compound	symmetry	theory	remark	formation energy [eV/atom]
rhombohedral Ru2NiCo	R-3m, No. 166	LDA	doubtful: it includes the strain energy of another functional's geometry	0.18